Relaxed structures from a DFT study of the reaction InMe3 → InMe2* + Me* (dissociative adsorption) on bare wurtzite ZnO(10-10)

They can include metastable forms and reference structures, such as a clean host or a free molecule. Learned potentials proposed many of the starting structures, and made any amorphous part.

A slab (C3H9InO64Zn64), relaxed in r2SCAN+rVV10 with the first 64 atoms held:
141
Lattice="12.9027 0 0 0 10.3924 0 0 0 27.5" pbc="T T F"
O 1.611 1.972 6
O 4.837 1.972 6
O 8.062 1.972 6
O 11.288 1.972 6
O 1.611 7.168 6
O 4.837 7.168 6
O 8.062 7.168 6
O 11.288 7.168 6
Zn 1.607 0.163 6.344
Zn 4.833 0.163 6.344
Zn 8.059 0.163 6.344
Zn 11.284 0.163 6.344
Zn 1.607 5.359 6.344
Zn 4.833 5.359 6.344
Zn 8.059 5.359 6.344
Zn 11.284 5.359 6.344
Zn 3.224 2.578 6.815
Zn 6.45 2.578 6.815
Zn 9.676 2.578 6.815
Zn 12.901 2.578 6.815
Zn 3.224 7.774 6.815
Zn 6.45 7.774 6.815
Zn 9.676 7.774 6.815
Zn 12.901 7.774 6.815
O 3.22 4.541 6.964
O 6.446 4.541 6.964
O 9.672 4.541 6.964
O 12.897 4.541 6.964
O 3.22 9.737 6.964
O 6.446 9.737 6.964
O 9.672 9.737 6.964
O 12.897 9.737 6.964
O 0.003 1.941 8.765
O 3.228 1.941 8.765
O 6.454 1.941 8.765
O 9.68 1.941 8.765
O 0.003 7.137 8.765
O 3.228 7.137 8.765
O 6.454 7.137 8.765
O 9.68 7.137 8.765
Zn -0.001 5.179 8.878
Zn 3.225 5.179 8.878
Zn 6.45 5.179 8.878
Zn 9.676 5.179 8.878
Zn -0.001 10.376 8.878
Zn 3.225 10.376 8.878
Zn 6.45 10.376 8.878
Zn 9.676 10.376 8.878
Zn 1.616 2.556 9.675
Zn 4.841 2.556 9.675
Zn 8.067 2.556 9.675
Zn 11.293 2.556 9.675
Zn 1.616 7.752 9.675
Zn 4.841 7.752 9.675
Zn 8.067 7.752 9.675
Zn 11.293 7.752 9.675
O 1.612 4.53 9.758
O 4.838 4.53 9.758
O 8.064 4.53 9.758
O 11.289 4.53 9.758
O 1.612 9.726 9.758
O 4.838 9.726 9.758
O 8.064 9.726 9.758
O 11.289 9.726 9.758
O 1.629 7.112 11.532
O 1.613 1.939 11.558
O 4.833 1.917 11.562
O 8.065 1.928 11.565
O 11.284 1.945 11.561
Zn 1.64 5.147 11.644
Zn 4.827 5.16 11.648
Zn 8.059 5.165 11.642
Zn 11.287 5.175 11.635
O 4.833 7.136 11.558
O 8.073 7.144 11.575
O 11.306 7.146 11.573
Zn 1.65 10.365 11.604
Zn 11.256 10.368 11.606
Zn 4.826 10.333 11.663
Zn 8.06 10.343 11.655
Zn 0.004 2.636 12.401
Zn 6.442 2.577 12.441
Zn 9.67 2.599 12.443
O 12.9 9.691 12.407
Zn 3.227 2.551 12.474
O 6.451 4.538 12.548
Zn 0.056 7.716 12.49
Zn 3.201 7.779 12.468
Zn 6.438 7.768 12.454
Zn 9.694 7.784 12.452
O 3.233 4.507 12.562
O 0.001 4.579 12.55
O 9.678 4.557 12.557
O 3.201 9.749 12.598
O 6.45 9.73 12.573
O 9.69 9.749 12.592
Zn 0.058 10.367 14.188
O 12.896 1.927 14.285
O 3.207 7.156 14.31
O 3.19 1.863 14.383
O 6.444 1.933 14.359
O 9.692 1.959 14.366
O 6.451 7.144 14.376
O 0.088 7.207 14.401
O 9.712 7.192 14.391
Zn 9.699 0.003 14.52
Zn 0.032 5.242 14.505
Zn 3.218 5.212 14.51
Zn 6.436 5.172 14.5
Zn 9.686 5.209 14.503
Zn 6.427 10.358 14.529
Zn 3.132 10.277 14.577
Zn 11.319 2.804 14.924
Zn 1.594 2.735 14.986
Zn 4.798 2.726 14.959
Zn 8.054 2.772 14.954
Zn 4.797 7.923 14.994
Zn 11.352 7.943 14.997
Zn 8.057 7.969 14.975
O 1.613 4.539 15.295
O 4.829 4.536 15.297
O 8.072 4.583 15.297
O 11.312 4.604 15.302
O 4.804 9.746 15.336
O 8.086 9.783 15.327
O 11.407 9.826 15.327
O 1.439 9.709 15.393
Zn 1.694 7.675 15.579
In 12.88 9.957 17.04
H 12.636 2.329 17.191
H 1.44 1.833 17.303
H 3.232 6.625 17.333
H 12.099 7.31 17.271
C 2.248 7.103 17.384
C 0.419 1.596 17.624
H 1.56 6.361 17.79
C 12.05 8.179 17.938
H 2.323 7.937 18.089
H 11.007 8.386 18.185
H 0.387 1.723 18.706
H 12.585 7.896 18.844
